Calculated properties

compound; space group; system; method; remark; result
orthorhombic Pt₃Sb₂; Ibam; at the r2SCAN equilibrium geometry, lattice constants ordered c < a < b; PBEsol + Boltzmann transport with a constant mean free path; "the same calculation in r2SCAN missed its lab check; the mean Hall coefficient's sign depends on the scattering that is assumed"; "ordinary Hall effect (OHE) coefficient in a weak a-axis magnetic field at 295 K (negative for electrons) 0.738 ×10⁻¹⁰ m³/C; ordinary Hall coefficient R0 at 295 K in a weak field parallel to b (negative for electron-like carriers) -1.08 ×10⁻¹⁰ m³/C; ordinary weak-field Hall coefficient at 295 K with the field along the c axis (negative for electron-like carriers) -2.35 ×10⁻¹⁰ m³/C; direction-averaged initial slope dρ_H/dB of the ordinary Hall resistivity at 295 K (negative if electron-like) -0.896 ×10⁻¹⁰ m³/C"
orthorhombic MoPt₂; Immm; r2SCAN-optimized geometry with lattice parameters a < b < c; HSE06 + Boltzmann transport with a constant relaxation time; "the same calculation in r2SCAN missed its lab check on Hall coefficients for a constant mean free path; the lattice has imaginary phonons at 295 K in one or more functionals; so anisotropic that a polycrystal's value can lie far from the mean"; "ordinary Hall effect (OHE) coefficient in a weak a-axis magnetic field at 295 K (negative for electrons) 4.02 ×10⁻¹⁰ m³/C; ordinary Hall coefficient R0 at 295 K in a weak field parallel to b (negative for electron-like carriers) 0.834 ×10⁻¹⁰ m³/C; ordinary weak-field Hall coefficient at 295 K with the field along the c axis (negative for electron-like carriers) 1.71 ×10⁻¹⁰ m³/C; direction-averaged initial slope dρ_H/dB of the ordinary Hall resistivity at 295 K (negative if electron-like) 2.19 ×10⁻¹⁰ m³/C"
orthorhombic NbSn₂; Fddd; r2SCAN-optimized geometry with lattice parameters a < b < c; LAK + Boltzmann transport with a constant relaxation time; "the same calculation in r2SCAN missed its lab check on Hall coefficients for a constant mean free path; a component's sign depends on the scattering that is assumed"; "ordinary Hall effect (OHE) coefficient in a weak a-axis magnetic field at 295 K (negative for electrons) -6.23 ×10⁻¹⁰ m³/C; ordinary Hall coefficient R0 at 295 K in a weak field parallel to b (negative for electron-like carriers) -6.05 ×10⁻¹⁰ m³/C; ordinary weak-field Hall coefficient at 295 K with the field along the c axis (negative for electron-like carriers) -8.66 ×10⁻¹⁰ m³/C; direction-averaged initial slope dρ_H/dB of the ordinary Hall resistivity at 295 K (negative if electron-like) -6.98 ×10⁻¹⁰ m³/C"
CsCl-type ScAu; -; geometry optimized at the r²SCAN level; PBEsol + Boltzmann transport with a constant relaxation time; "the same calculation in r2SCAN missed its lab check on Hall coefficients for a constant mean free path; the lattice has imaginary phonons at 295 K in one or more functionals"; ordinary Hall coefficient R0 in the weak-field limit at 295 K (negative for electron-like carriers) 0.390 ×10⁻¹⁰ m³/C
orthorhombic Pd₂Tl; Pnma; at the r2SCAN equilibrium geometry, lattice constants ordered b < a < c; LAK + Boltzmann transport with a constant mean free path; "the same calculation in r2SCAN missed its lab check; so anisotropic that a polycrystal's value can lie far from the mean"; "ordinary Hall effect (OHE) coefficient in a weak a-axis magnetic field at 295 K (negative for electrons) 1.24 ×10⁻¹⁰ m³/C; ordinary Hall coefficient R0 at 295 K in a weak field parallel to b (negative for electron-like carriers) -3.06 ×10⁻¹⁰ m³/C; ordinary weak-field Hall coefficient at 295 K with the field along the c axis (negative for electron-like carriers) 4.42 ×10⁻¹⁰ m³/C; direction-averaged initial slope dρ_H/dB of the ordinary Hall resistivity at 295 K (negative if electron-like) 0.869 ×10⁻¹⁰ m³/C"
monoclinic Zr₇As₄; C2/m; r2SCAN-relaxed structure, b < c < a; LAK + Boltzmann transport with a constant mean free path; "the same calculation in r2SCAN missed its lab check; a component's sign depends on the scattering that is assumed; so anisotropic that a polycrystal's value can lie far from the mean"; direction-averaged initial slope dρ_H/dB of the ordinary Hall resistivity at 295 K (negative if electron-like) 1.86 ×10⁻¹⁰ m³/C
hexagonal LaAuIn; P6̄2m; geometry optimized at the r²SCAN level; PBEsol + Boltzmann transport with a constant relaxation time; "the same calculation in r2SCAN missed its lab check on Hall coefficients for a constant mean free path; so anisotropic that a polycrystal's value can lie far from the mean"; "ordinary Hall effect (OHE) coefficient in a weak a-axis magnetic field at 295 K (negative for electrons) 4.54 ×10⁻¹⁰ m³/C; ordinary weak-field Hall coefficient at 295 K with the field along the c axis (negative for electron-like carriers) 23.5 ×10⁻¹⁰ m³/C; direction-averaged initial slope dρ_H/dB of the ordinary Hall resistivity at 295 K (negative if electron-like) 10.9 ×10⁻¹⁰ m³/C"
hexagonal ZrRu₂; P6₃/mmc; geometry optimized at the r²SCAN level; HSE06 + Boltzmann transport with a constant relaxation time; "the same calculation in r2SCAN missed its lab check on Hall coefficients for a constant mean free path; the mean Hall coefficient's sign depends on the scattering that is assumed"; "ordinary Hall effect (OHE) coefficient in a weak a-axis magnetic field at 295 K (negative for electrons) -0.621 ×10⁻¹⁰ m³/C; ordinary weak-field Hall coefficient at 295 K with the field along the c axis (negative for electron-like carriers) -1.54 ×10⁻¹⁰ m³/C; direction-averaged initial slope dρ_H/dB of the ordinary Hall resistivity at 295 K (negative if electron-like) -0.927 ×10⁻¹⁰ m³/C"